First-principles data

GeSb2Se4 [R3m] by vdW-DF-cx => formation energy from the elements -0.2 eV per atom
rhombohedral TiNbC2 [No. 166] by r2SCAN => line resistivity at 8 nm linewidth and 300 K (square cross-section, r2SCAN with any spin-orbit coupling correction) 32.7 μΩ·cm, electron Drude lifetime τ_D at T = 300 K from r2SCAN, with spin–orbit correction if any 7.4 fs, phonon-limited resistivity at 77 K from the Ziman formula (r2SCAN, including any spin-orbit correction) 1.41 μΩ·cm, Drude plasma frequency from r2SCAN, SOC-corrected where applicable 5.92 eV, phonon-limited TCR at 300 K (r2SCAN, including any SOC correction) 0.465 % per K, maximum-to-minimum directional resistivity ratio 1.06
rhombohedral Y4N3 [No. 166] by r2SCAN+D4 => total magnetic moment per atom 0.0 μ_B/atom
monoclinic Rb5Bi2Sb2 [No. 12] by r2SCAN+rVV10 => formation energy from the elements -0.5 eV per atom
triclinic IrSb2 [No. 2] by r2SCAN+D4 => signed spin polarisation of the current (majority +, minority −) 0.00 %, Fermi velocity (RMS average) 4.81 10⁵ m/s, minimum plasma energy ħω_p over all directions 1.52 eV, maximum plasma energy ħω_p 2.45 eV, product of bulk resistivity and electron mean free path 62.4 10⁻¹⁶ Ω m², best-axis resistivity scaling figure of merit ρ_0 × λ 47.9 10⁻¹⁶ Ω m²
tetragonal LaInO [No. 129] by r2SCAN => modulus of rigidity 15 GPa, elastic modulus (E) 41 GPa
hexagonal SrSn3O4 [No. 190] by HSE06 => computed bandgap energy 2.4 eV
rhombohedral Ti5CN4 [No. 166] by a learned potential, at 300 K with vibrations, on a structure that the potential relaxed and DFT didn't => finite-temperature volume V at 300 K (MLIP, vibrations included) 9.60 Å3/atom
SrLaNiRuO6 [Pc] by r2SCAN => modulus of rigidity 71 GPa, elastic modulus (E) 186 GPa
FeV2O6 [C2/c] by a learned potential, harmonic, on a structure that the potential relaxed and DFT didn't => lowest Γ-point optical phonon frequency from a machine-learned potential (negative if imaginary) 62 cm^-1, MLIP highest zone-center phonon frequency without the non-analytical correction 946 cm^-1, lowest cell-doubling zone-boundary phonon frequency (MLIP, imaginary modes shown as negative) 14 cm^-1, maximum phonon frequency (machine-learning potential) 967 cm^-1
tetragonal HfNi2ZnAl4 [No. 139] by r2SCAN => theoretical density 6.86 g/cm3, E_compound − E_competing phases 41 meV atom⁻¹, cohesive energy per atom 4.47 eV per atom, N(E_F) 0.38 per eV per atom
tetragonal Pa2Pd2Sn [No. 127] by r2SCAN => total magnetic moment per atom 0.0 μ_B/atom
tetragonal SbCl3F2 [No. 82] by r2SCAN+D4 => minimum directional electron effective mass 0.56 m₀, electron effective mass in the heaviest direction 1.05 m₀, electron DOS mass 0.80 m₀, CB to CB+1 separation ΔE at the CBM k-point 1.06 eV, closest approach in energy of the next band to the lowest conduction band in the vicinity of the CBM 0.91 eV, magnitude of the exchange splitting of the conduction band edge 0.00 eV
monoclinic AgRhTe4 [No. 10] by r2SCAN => formation energy from the elements -0.2 eV per atom
YSc3S6 [R-3] by r2SCAN+rVV10 => cell volume per atom 22 Å3/atom
monoclinic SbO(PO4) [No. 15] by HSE06 => computed bandgap energy 4.9 eV